Q: What does r²SCAN on HSE06 geometries give for the Al_Ti-Va_O associate in rutile (TiO2) (charge +2, spin 1/2, about C1 symmetry, nucleus: Ti with 6 O at 1.80 to 2.20 Å, 2.2 Å from the atom with the most spin)?
A: The e²qQ/h of ⁴⁷Ti is 19.4 MHz and the site spin magnetisation (Voronoi-cell integration) is -0.013 electrons.

Task: estimate the PBEsol on HSE06 geometries result for the Ti_Si-Va_C associate in 4H-SiC (4H polytype, charge +1, spin 1/2, on the hexagonal site of C and the quasi-cubic site of Si, about Cs symmetry, nucleus: Ti with 3 C at 2.00 to 2.13 Å, part of the defect and with the most spin) (remark: not checked against measurements).
Answer: e²qQ/h of ⁴⁷Ti 8.80 MHz

Task: estimate the PBEsol on HSE06 geometries result for a Ti_i center in beta-Si3N4 (charge +1, spin 3/2, about S6 symmetry, nucleus: Ti with 6 N at 2.43 Å, part of the defect and with the most spin) (remark: not checked against measurements).
Answer: e²qQ/h of ⁴⁷Ti 9.93 MHz

Task: estimate the r²SCAN on HSE06 geometries result for a vacancy of Sr next to interstitial H in tetragonal SrTiO3 (space group I4/mcm) (charge 0, spin 1/2, about C1 symmetry, nucleus: Ti with 6 O at 1.84 to 2.10 Å, 2.06 Å from the atom with the most spin) (remark: this charge is never the stable one; some of the distortion may be the host's own).
Answer: e²qQ/h of ⁴⁷Ti -11.2 MHz and site spin magnetisation (Voronoi-cell integration) -0.028 electrons

Q: What does hybrid DFT (HSE06) give for the Ti_Hf-Va_O associate in baddeleyite-type HfO2 (charge -2, spin 1, on the O site with 4 Hf at a mean 2.20 Å, about C1 symmetry, nucleus: Ti with 6 O at 2.13 to 2.29 Å, part of the defect and with the most spin) (remark: not checked against measurements; the sign means little, as η is near 1)?
A: The e²qQ/h of ⁴⁷Ti is 20.0 MHz and the EFG asymmetry (V_xx − V_yy)/V_zz is 0.94.

Task: estimate the DD-PBE0 on HSE06 geometries result for a Ti_i center in hexagonal GaN (charge +2, spin 1, about C3v symmetry, nucleus: Ti with 6 N at 2.12 to 2.34 Å and 6 Ga at 2.34 to 2.65 Å, part of the defect and with the most spin) (remark: not checked against measurements).
Answer: e²qQ/h of ⁴⁷Ti 36.7 MHz